formula & symmetry & case & functional & remark & result & lab value \\
\hline
Tl2Pb2Se3 & C2/m & (110) surface, 4.1 Å film & HSE06 & - & specific surface energy 0.2 J/m^2 & - \\
SiO$_{2}$ & #1 & Au-for-Si substitution (site 2 of 4), 1-in-8 replacement & WC & - & theoretical widest DOS gap near the Fermi level E$_{F}$ 2.750 eV; theoretical electronic gap between occupied and empty levels 0.644 eV & undoped SiO2 (quartz, P3121): band gap 9.0 eV (approximate) \\
RuPt (10-11) & #166 & 4.7 Å thick film & PBEsol & - & mean density of states in a window of roughly ±0.2 eV centred on E$_{F}$ 1.308 states/eV per atom & - \\
TaMn$_{2}$B$_{4}$ (010) & #71 & 4.7 Å thick film & HSE06 & doubtful: it includes the strain energy of another functional's geometry & specific surface energy 3.4 J/m^2 & - \\
Sr2Au4Al3Ge & P-4m2 & As substituting for Ge, 1 in 4 & r2SCAN & - & mean density of states in a window of roughly ±0.4 eV centred on E$_{F}$ 0.400 states/eV per atom & - \\
Y$_{8}$C$_{2}$Bi$_{3}$Sb & #38 & - & HSE06 & - & formation energy -0.9 eV per atom & - \\
Ru$_{3}$Pt$_{2}$Ni & #156 & - & PBEsol & - & formation energy 0.1 eV per atom & - \\
AgInSeTe (010) & #9 & 4.4 Å thick film & PBEsol & - & specific surface energy 0.3 J/m^2 & - \\
PtPd$_{4}$Se$_{8}$ & #166 & - & HSE06 & - & mean density of states in a window of roughly ±0.4 eV centred on E$_{F}$ 0.225 states/eV per atom & - \\
Co$_{4}$ZnGa$_{3}$ (11-20) & #166 & 8.0 Å thick film & r2SCAN & doubtful: the cells may be in different spin or electronic states, so their differences needn't come from the stated change & mean density of states in a window of roughly ±0.2 eV centred on E$_{F}$ 0.753 states/eV per atom & - \\
Pd$_{6}$ZnIn$_{5}$ (010) & #12 & 13.7 Å thick film & r2SCAN & - & work function Φ 4.5 eV & - \\
Ba$_{2}$UMnO$_{6}$ & #225 & - & PBEsol & - & atomic volume 15 Å3/atom & - \\
V$_{2}$MoMn (110) & #225 & 4.2 Å thick film & r2SCAN & - & mean density of states in a window of roughly ±0.2 eV centred on E$_{F}$ 1.056 states/eV per atom & - \\
Al$_{3}$As$_{2}$Sb (10-10) & #186 & 7.1 Å thick film & WC & - & electron affinity χ 3.9 eV & - \\
MgRuRhSi & F-43m & (110) surface, 10.5 Å film & HSE06 & - & theoretical bandgap 0.0 eV & - \\
MgHfO$_{3}$ & #148 & - & r2SCAN & - & atomic volume 11 Å3/atom & - \\